{"compound": "Pt2GeSi", "space_group": "Pmn2_1, No. 31", "system": "(100) surface, 3.6 Å film", "method": "DFT (LDA)", "electronic density of states near the Fermi level (within about 0.2 eV) [states/eV per atom]": 0.507}
{"compound": "GaAl2N3", "system": "(010) slab, about 14 Å thick ({110} on the underlying cubic axes)", "method": "DFT (LDA)", "valence band maximum below the vacuum level [eV]": 5.74}
{"compound": "TiSiN2O", "space_group": "Cc, No. 9", "method": "MACE-MPA-0+D3(BJ) (machine-learned potential)", "remark": "doubtful: it relaxed to a cell whose proportions differ from the given one's by over 8%", "volume [Å³/atom]": 13.4}
{"compound": "HfTiO4", "space_group": "P21/m", "system": "neutral O vacancy (2-fold site), 24-atom cell, from the pure elements", "method": "DFT-PBE", "E_form [eV]": 5.47}
{"compound": "Rb2PdC2", "space_group": "P-3m1, No. 164", "system": "P atom occupying a C lattice site (P_C), under -0.75% of biaxial strain in the (0001) plane, 1 in 12", "method": "DFT-r2SCAN", "highest spin magnetic moment among all atomic sites [μ_B]": 0.139}
{"compound": "In2Ga2AlP5", "space_group": "R3m, No. 160", "system": "(11-20) surface, 4.0 Å film", "method": "DFT-PBEsol", "avg. NN distance rNN [Å]": 2.335, "film thickness measured between the outermost atomic centers [Å]": 2.674, "minimum distance between any two atoms [Å]": 2.284}
{"compound": "NiCu4Al5", "space_group": "Cm, No. 8", "system": "(010) surface, 6.1 Å film", "method": "DFT-PBE", "avg. NN distance rNN [Å]": 2.471, "film thickness measured between the outermost atomic centers [Å]": 4.286, "minimum distance between any two atoms [Å]": 2.380}
{"compound": "Hg2Zn3S4Se", "space_group": "Imm2", "method": "DFT-PBEsol", "volume [Å³/atom]": 22.1}
{"compound": "gallium oxide (Ga2O3)", "space_group": "R-3, No. 148", "measured": "Ga2O3 (C2/m): band gap 4.9 eV (direct)", "method": "HSE03", "theoretical bandgap energy [eV]": 4.26}
{"compound": "CdHgS2", "space_group": "R3m, No. 160", "system": "Al atom occupying a Cd lattice site (Al_Cd), 1 in 7", "method": "DFT-PBEsol", "substitution energy E_sub [eV]": -0.67}
{"compound": "InBP2", "space_group": "R3m, No. 160", "system": "(11-20) surface, 7.4 Å film", "method": "PET-MAD-S 1.6 (machine-learned potential)", "surface energy γ [J/m²]": 0.30}
{"compound": "Ti2PtPdSi2", "space_group": "Pmn2_1, No. 31", "system": "(100) surface, 7.6 Å film", "method": "DFT-r2SCAN", "surface energy γ [J/m²]": 2.37}
{"compound": "Mg2AlIn", "space_group": "P2/m, No. 10", "method": "rev-vdW-DF2", "electronic density of states near the Fermi level (within about 0.4 eV) [states/eV per atom]": 0.387, "Voigt–Reuss–Hill shear modulus [GPa]": 18.66, "Young's modulus E in the Hill approximation [GPa]": 48.71, "polycrystalline Poisson's ratio ν (Hill average)": 0.305, "longitudinal wave speed cL in a polycrystal [km s⁻¹]": 4.335, "vt (polycrystal) [km s⁻¹]": 2.297}
{"compound": "ScInGa2O6", "space_group": "R3", "method": "MACE-MPA-0 (machine-learned potential)", "elastic stiffness c44 [GPa]": 69.89, "polycrystalline Poisson's ratio ν (Hill average)": 0.319, "longitudinal wave speed cL in a polycrystal [km s⁻¹]": 6.845, "vt (polycrystal) [km s⁻¹]": 3.531, "Debye temperature ΘD from the average sound velocity [K]": 525.1}
{"compound": "MnBi2Te4", "space_group": "R-3m, No. 166", "system": "nanosheet, 1 layer", "method": "PBE+D3(BJ)", "avg. NN distance rNN [Å]": 2.967, "thickness between the outermost atoms [Å]": 10.85, "cell parameter a [Å]": 4.260}
{"compound": "rock salt hafnium carbide", "space_group": "Fm-3m, No. 225", "system": "Sc atom occupying a Hf lattice site (Sc_Hf), 1 in 16", "method": "DFT-PBE", "remark": "doubtful: it includes the strain energy of another functional's geometry", "substitution energy E_sub [eV]": 1.10}
{"compound": "Y2ScInN4", "space_group": "R-3m, No. 166", "method": "DFT-PBEsol", "compression modulus [GPa]": 181}
{"compound": "ScGaBi2O6", "space_group": "R3, No. 146", "method": "DFT-PBE", "⟨ε∞⟩": 6.058, "orientationally averaged refractive index in the long-wavelength limit": 2.461, "Δn (ne − no)": -0.088}
{"compound": "MgPt3N3F3", "space_group": "Pm, No. 6", "method": "DFT-PBE", "cell parameter a [Å]": 6.330, "b-axis lattice constant [Å]": 3.022, "lattice constant c [Å]": 7.676, "mass per unit volume [g cm⁻³]": 8.432, "avg. NN distance rNN [Å]": 1.924, "β angle of the conventional unit cell [°]": 108.2}
{"compound": "SrCuSb", "space_group": "P6_3/mmc, No. 194", "system": "neutral Sb-site vacancy (V_Sb), 24-atom cell, from the pure elements", "method": "DFT-r2SCAN", "E_form [eV]": 3.96}
{"compound": "TaNiAl2", "space_group": "I-4m2, No. 119", "system": "(100) surface, 3.7 Å film", "method": "WC", "remark": "doubtful: it includes the strain energy of another functional's geometry", "surface energy γ [J/m²]": 1.85}
{"compound": "2H-WSSe", "space_group": "P63mc", "system": "sheet, 1 layer", "method": "rev-vdW-DF2", "hole effective mass (harmonic mean over directions) [m_0]": 0.469}
{"compound": "L12 Fe3Ni", "space_group": "Pm-3m", "system": "(111) surface, 8.3 Å film", "method": "MEAM (force field)", "surface energy γ [J/m²]": 2.00}
{"compound": "InGaO3", "space_group": "R3c", "system": "(11-20) surface, 7.9 Å film", "method": "DFT-PBE", "electron affinity χ [eV]": 5.54}